Computed values

carbon interstitial (C_i) in the vicinity of the Al2O3–4H-SiC(0001) interface, 1.7 Å into the 4H-SiC from interface 2, the C face, (000-1), of 4H-SiC against Al2O3, bonded to 2 C at charge +2, bonded to 2 C + 1 Si at charge -2 by r²SCAN (remark: one site in one model; includes a wider rearrangement of the stack; the defect moves or rebonds away from this site; not converged with the cell's size; the same calculation in HSE06 missed its lab check) → thermodynamic transition level ε(+2/0) relative to the 4H-SiC valence band maximum 0.75 eV, thermodynamic transition level ε(0/-1) relative to the 4H-SiC valence band maximum 1.28 eV, thermodynamic transition level ε(-1/-2) relative to the 4H-SiC valence band maximum 2.32 eV
Si on C's site near the interface of nitrided SiO2 on the polar faces of 4H-SiC, 0.7 Å into the 4H-SiC from interface 1, the Si face, (0001), of 4H-SiC against nitrided SiO2, at a site bonded to 4 Si by TASK (remark: one site in one model; one charge is only metastable; includes a wider rearrangement of the stack; the same calculation in HSE06 missed its lab check) → thermodynamic transition level ε(+2/+1) relative to the 4H-SiC valence band maximum -0.47 eV